Calculated properties

## WMo2VSe8 in P3m1, substitutional Bi impurity at the Mo site (site 2 of 2), 1 in every 6 substituted
GGA-PBEsol results
density of electronic states g(E) within roughly 0.4 eV on either side of the Fermi level: 0.254 states/eV per atom
spin polarization near the Fermi level: -13.08 %
cell spin magnetic moment: 2.533 Bohr magnetons
largest local magnetic moment (spin contribution): 1.134 Bohr magnetons

## BaAg2BSe4 in I-42m, neutral Ag vacancy, 32-atom cell
r²SCAN results
density of electronic states g(E) within roughly 0.4 eV on either side of the Fermi level: 0.369 states/eV per atom

## FeCo2Si2 in Pmma
r²SCAN results
density of electronic states g(E) within roughly 0.4 eV on either side of the Fermi level: 0.586 states/eV per atom
spin polarization near the Fermi level: -18.07 %
largest local magnetic moment (spin contribution): 2.527 Bohr magnetons

## WMoIrRh in Pmmm
GGA-PBEsol results
density of electronic states g(E) within roughly 0.4 eV on either side of the Fermi level: 0.567 states/eV per atom

## FeGa4Al in I4/mcm
GGA-PBEsol results
density of electronic states g(E) within roughly 0.4 eV on either side of the Fermi level: 0.593 states/eV per atom
spin polarization near the Fermi level: -19.61 %
largest local magnetic moment (spin contribution): 0.618 Bohr magnetons

## MoSi2-type Ti2Pd in I4/mmm, Mn substituting for Pd, 1 in 9
AM05 results
density of electronic states g(E) within roughly 0.4 eV on either side of the Fermi level: 0.850 states/eV per atom

## 2H-TaS2 in P63/mmc, Hf substituting for Ta, 4.17% Hf
r²SCAN+rVV10 results
remark: doubtful: the cells may differ in a second way, such as a distortion that only some of them made, so their differences needn't come from the stated change
density of electronic states g(E) within roughly 0.4 eV on either side of the Fermi level: 0.553 states/eV per atom

## BaIrIn2 in R3m, substitutional Ge impurity at the In site (site 2 of 2), 1 in every 16 substituted
r²SCAN results
density of electronic states g(E) within roughly 0.4 eV on either side of the Fermi level: 0.511 states/eV per atom

## Au2Ni3Sn2 in R-3m, neutral Ni vacancy (14-fold site), 28-atom host supercell
r²SCAN+rVV10 results
density of electronic states g(E) within roughly 0.4 eV on either side of the Fermi level: 0.459 states/eV per atom

## SrCu2Al3 in Cmcm, Sn substituting for Al (7-fold site), 1 in 12
r²SCAN+SOC results
density of electronic states g(E) within roughly 0.4 eV on either side of the Fermi level: 0.208 states/eV per atom

## Fe3Ir in P4/mmm, neutral H at an interstitial site, 32-atom host supercell
r²SCAN results
density of electronic states g(E) within roughly 0.4 eV on either side of the Fermi level: 0.425 states/eV per atom
spin polarization near the Fermi level: -23.26 %
cell spin magnetic moment: 75.13 Bohr magnetons
largest local magnetic moment (spin contribution): 2.990 Bohr magnetons

## In3GaP2Sb2 in R3m, substitutional Ge impurity at the Ga site, 1 in every 4 substituted
DFT-LDA results
density of electronic states g(E) within roughly 0.4 eV on either side of the Fermi level: 0.130 states/eV per atom

## Ti3Rh3Pt3CuPd2 in P-1
r²SCAN+SOC results
density of electronic states g(E) within roughly 0.4 eV on either side of the Fermi level: 0.513 states/eV per atom
enthalpy of mixing ΔH_mix from the Pmmm end members TiRhPtPd and TiRhPtCu: -0.312 meV per atom

## Fe2NiAl3 in P4/mmm, substitutional Ga impurity at the Al site (next to 6 Al, 4 Fe and 4 Ni), 1 in every 12 substituted
GGA-PBEsol results
density of electronic states g(E) within roughly 0.4 eV on either side of the Fermi level: 0.800 states/eV per atom
spin polarization near the Fermi level: -36.61 %
cell spin magnetic moment: 3.451 Bohr magnetons
largest local magnetic moment (spin contribution): 0.475 Bohr magnetons

## NbFeB4 in P6/mmm, neutral Nb vacancy, 24-atom host supercell
DFT-LDA results
density of electronic states g(E) within roughly 0.4 eV on either side of the Fermi level: 0.555 states/eV per atom

## Co3Si in P63/mmc, substitutional Pb impurity at the Co site, 1 in every 18 substituted
vdW-DF3-opt2 results
density of electronic states g(E) within roughly 0.4 eV on either side of the Fermi level: 1.258 states/eV per atom